{"compound": "[010](301) symmetrical tilt boundary in rutile-type TiO₂", "method": "r2SCAN", "remark": "may depend on the cell's size", "distance of closest approach between O atoms [Å]": 2.53, "d_min(O-Ti) [Å]": 1.86, "distance of closest approach between Ti atoms [Å]": 2.92}
{"compound": "V_O + S near the interface of a-HfO₂ on a-InGa₃Zn₂O₈", "system": "0.2 Å deep in a-HfO₂, measured from interface 1", "method": "HSE06", "remark": "one site in one model; its depth differs with its charge", "integrated spin density in charge state +3 [μ_B]": 1, "nearest-neighbor distance of the S atom, to O, charge state +3 [Å]": 1.539, "IAO charge on the sulfur atom (q = +3) [e]": 0.54, "peak single-atom spin from Hirshfeld population analysis, on S, in the +3 charge state [μ_B]": 0.58}
{"compound": "amorphous InGaZnO4 of low density (5.53 g/cm³)", "system": "O atom (bonded to 2 In and 1 Ga; 3.26 Å from the defect) at an O vacancy (charge +2; the missing O was bonded to 2 In, 1 Ga and 1 Zn; nearest metals Ga at 2.0 Å, Zn at 2.0 Å, In at 2.2 Å, In at 2.7 Å and In at 2.8 Å)", "method": "LAK on r2SCAN geometries", "remark": "such values missed their lab check; a learned potential made the glass", "C_Q (e²qQ/h) of ¹⁷O [MHz]": 4.48}
{"compound": "gaseous NHiPr", "system": "name: isopropylaminyl radical", "method": "CCSD(T)//ωB97X-D3(BJ)", "EA (adiabatic) [eV]": 0.77}
{"compound": "elementary step SiH₃I* + * → SiH₃* + I* on Mo₃Si(110) with Si termination", "method": "rev-vdW-DF2", "remark": "this method missed its lab check; it probably has a faster way to split", "activation energy from the adsorbed reactant [eV]": 0.05, "transition-state energy relative to the gas-phase reactant [eV]": -1.67}
{"compound": "NbO₂F → NbOF + O (gas phase)", "method": "r2SCAN-D4//ωB97X-D3(BJ)", "remark": "not checked against measurements", "energy required to break the bond at T = 0 K [eV]": 6.86}
{"compound": "a-SiO₂ (4.1 OH/nm²)", "system": "inhibitor layer of (dimethylamino)dimethyl(octyl)silane (bound by SiMe2(nOct)(NMe2) + H* → SiC10H23* + C2H7N), 1.45 nm² of surface per supercell", "method": "ωB97M-V//r2SCAN+rVV10", "remark": "r2SCAN+rVV10 missed its lab check on layers' densities and losses; one patch of a glass that a learned potential made; the slab has a lower form", "ΔE per molecule added, θ = 0 → 0.7 nm⁻² [eV]": -1.55, "ΔE per molecule added, θ = 0.7 → 1.4 nm⁻² [eV]": -1.47, "ΔE per molecule added, θ = 1.4 → 2.1 nm⁻² [eV]": -1.15, "ΔE per molecule added, θ = 2.1 → 2.8 nm⁻² [eV]": -1.14, "ΔE per molecule added, θ = 2.8 → 3.4 nm⁻² [eV]": -0.90}
{"compound": "single gas-phase pair of neutral Li and O atoms", "system": "for the lowest-energy unrestricted determinant found", "method": "scalar-relativistic r2SCAN", "net number of unpaired electrons at 0.6 Å": 1, "net number of unpaired electrons at 0.7 Å": 1, "net number of unpaired electrons at 0.8 Å": 1, "net number of unpaired electrons at 0.9 Å": 1, "net number of unpaired electrons at 1 Å": 1, "net number of unpaired electrons at 1.1 Å": 1}
{"compound": "gas-phase dissociative ionization e⁻ + HfCp2(OH)2 → HfCp(OH)2⁺ + Cp + 2 e⁻", "method": "B2GP-PLYP-D3(BJ)//ωB97X-D3(BJ)", "remark": "not checked against measurements", "thermochemical threshold at 0 K [eV]": 9.67}
{"compound": "amorphous Ga-Zn oxide (Ga:Zn = 1:1)", "system": "O atom (bonded to 2 Ga and 1 Zn; 3.41 Å from the defect) at interstitial H (charge -1; as H on metal; nearest metals Zn at 1.6 Å, Ga at 2.6 Å, Zn at 2.6 Å, Zn at 3.0 Å and Ga at 3.1 Å)", "method": "HSE06 on r2SCAN geometries", "remark": "such values missed their lab check; a learned potential made the glass; usually not the lowest form at this charge; the sign means little, as η is near 1", "C_Q (e²qQ/h) of ¹⁷O [MHz]": -5.04}
{"compound": "Ti-substituted Pca2₁ ZrO₂, 6.25% of cation sites", "system": "zero external stress, random alloy modelled by one Zr₃₀Ti₂O₆₄ SQS", "method": "r2SCAN+rVV10", "cell volume normalised by the number of cation sites [Å^3]": 33.62, "mean polar off-site displacement of the anion sublattice from fluorite [Å]": 0.279}
{"compound": "a-In-Zn-O (cation ratio In:Zn = 2:1)", "system": "In atom (bonded to 5 O; 3.84 Å from the defect) at an O vacancy (charge +2; the missing O was bonded to 3 In; nearest metals In at 2.2 Å, In at 2.2 Å, In at 2.8 Å, In at 3.3 Å and In at 3.6 Å)", "method": "r2SCAN", "remark": "not checked against measurements; a learned potential made the glass; includes a lasting rearrangement of the glass; without the cell's charged background, about 0.2 eV higher per unit of positive charge; with the core hole its sign may differ", "In 1s BE shift (initial state only) vs. mean In BE of the defect-free film [eV]": 0.30, "initial-state chemical shift of the In 1s XPS binding energy from the same atom's defect-free value [eV]": 0.28}